First-principles data

Crystal  Space group  System  Functional  Remark  ΔE_sub [eV]
orthorhombic ordered SrAg₂Sn₀.₅Ge₁.₅  No. 21  lithium substituting for silver (site 1 of 3), 1 out of 12  DFT (PBEsol)  -  -0.26
hexagonal Hf₂S  No. 194  magnesium substituting for hafnium, 1 out of 16  DFT (r2SCAN)  -  0.64
trigonal Ba₅Nb₄O₁₅  No. 164  manganese substituting for niobium (3-fold site), 1 out of 4  DFT (r2SCAN)  doubtful  5.55
trigonal Zr₂SnPtS₈  No. 164  rhodium substituting for platinum, 1 out of 4  DFT (LDA)  doubtful: it includes the strain energy of another functional's geometry  0.24